calcium manganese nitride Ca2Mn2N3 [C2/m]
functional: DFT-r2SCAN
reflection dip wavelength λ_dip: 720 nm
minimum reflectance of the dip: 36 %

Zr2Rh3Ir3 [Pmmm]
functional: DFT-r2SCAN
reflection dip wavelength λ_dip: 520 nm
minimum reflectance of the dip: 46 %

intermetallic Hf4PtAg [P4/mmm]
functional: DFT-r2SCAN
reflection dip wavelength λ_dip: 460 nm
minimum reflectance of the dip: 48 %

intermetallic Ba2Zn5In [Cmcm]
functional: DFT-r2SCAN
reflection dip wavelength λ_dip: 460 nm
minimum reflectance of the dip: 47 %

yttrium copper aluminum silicide YCu4Al8Si [I4/mmm]
functional: DFT-r2SCAN
reflection dip wavelength λ_dip: 600 nm
minimum reflectance of the dip: 46 %

intermetallic Ba2CaPd4In3 [P-4m2]
functional: DFT-r2SCAN
reflection dip wavelength λ_dip: 470 nm
minimum reflectance of the dip: 36 %

manganese zinc carbide Mn3ZnC2 [P63/mmc]
functional: DFT-r2SCAN
reflection dip wavelength λ_dip: 420 nm
minimum reflectance of the dip: 43 %

Sr2AmVO6 [Fm-3m]
functional: DFT-r2SCAN
reflection dip wavelength λ_dip: 600 nm
minimum reflectance of the dip: 7 %

intermetallic TiAu4Al [C2/m]
functional: DFT-r2SCAN
reflection dip wavelength λ_dip: 450 nm
minimum reflectance of the dip: 50 %

intermetallic Hf2Rh2Ag [P4/mbm]
functional: DFT-r2SCAN
reflection dip wavelength λ_dip: 440 nm
minimum reflectance of the dip: 41 %

Sr2IrPtAl4 [Amm2]
functional: DFT-r2SCAN
reflection dip wavelength λ_dip: 400 nm
minimum reflectance of the dip: 34 %

intermetallic La3ZnAl2 [P-3m1]
functional: DFT-r2SCAN
reflection dip wavelength λ_dip: 620 nm
minimum reflectance of the dip: 56 %

intermetallic Sc4RhIr2 [R-3m]
functional: DFT-r2SCAN
reflection dip wavelength λ_dip: 390 nm
minimum reflectance of the dip: 37 %

intermetallic Mg2Pt9In [P4/mmm]
functional: DFT-r2SCAN
reflection dip wavelength λ_dip: 670 nm
minimum reflectance of the dip: 58 %

intermetallic NiRu2PtAl4 [R-3m]
functional: DFT-r2SCAN
reflection dip wavelength λ_dip: 410 nm
minimum reflectance of the dip: 34 %

intermetallic ScNiZnIn [F-43m]
functional: DFT-r2SCAN
reflection dip wavelength λ_dip: 490 nm
minimum reflectance of the dip: 41 %

intermetallic BaRhPdSn2 [I-4m2]
functional: DFT-r2SCAN
reflection dip wavelength λ_dip: 610 nm
minimum reflectance of the dip: 37 %

titanium tin sulfide TiSnS3 [P21/m]
functional: r2SCAN+rVV10
reflection dip wavelength λ_dip: 510 nm
minimum reflectance of the dip: 28 %

intermetallic BaMg6In2 [P4/mmm]
functional: DFT-r2SCAN
reflection dip wavelength λ_dip: 480 nm
minimum reflectance of the dip: 66 %

C15 Co2Zr
functional: DFT-r2SCAN
reflection dip wavelength λ_dip: 470 nm
minimum reflectance of the dip: 58 %

Ba2MgAg4Ge3 [P-4m2]
functional: DFT-r2SCAN
reflection dip wavelength λ_dip: 440 nm
minimum reflectance of the dip: 40 %

intermetallic Sc2ZnSn [P4/mmm]
functional: DFT-r2SCAN
reflection dip wavelength λ_dip: 600 nm
minimum reflectance of the dip: 42 %

calcium indium silicide Ca2InSi2 [Cmmm]
functional: DFT-r2SCAN
reflection dip wavelength λ_dip: 540 nm
minimum reflectance of the dip: 42 %

SrLa5As6 [C2/m]
functional: r2SCAN+rVV10
reflection dip wavelength λ_dip: 420 nm
minimum reflectance of the dip: 27 %